First-principles data

GaFeTa2O8 [Cm] / HSE / mean distance from the Fe site to its 6 nearest neighbours 2.028 Å
MgHgZn8Se6Te4 [C2, No. 5] / r²SCANh / calculated band gap 1.8 eV
Co3AuNi4 [Cm, No. 8] / GGA-PBEsol / calculated band gap 0.0 eV
Ti3Si5C8 [P3m1], -2% biaxial strain in the (11-20) plane / r²SCAN / volume 11 Å³ per atom
CoB [P-6m2, No. 187], lattice parameters set to RuB values / PBEsol+SOC / density of states within about 0.2 eV of the Fermi level 0.733 states/eV per atom / largest spin moment on one atom 0.345 μB / largest orbital moment on one atom, in size 0.001 μB
Sc2TiIn [P4/mmm, No. 123] / PBEsol+DMFT / calculated band gap 0.0 eV
triclinic tetrathiafulvalene (C6H4S4) / MGGAC (remark: doubtful) / mean electron mass 2.64 electron masses
CoCu3 [Pm-3m, No. 221] / PET-OMat-S (machine-learned potential) / shear modulus (Hill average) 52.38 GPa / Young's modulus (Hill average) 140.8 GPa / elastic constant C11 182.2 GPa / elastic constant C12 133.7 GPa / elastic constant C44 87.20 GPa / Poisson's ratio (Hill average) 0.344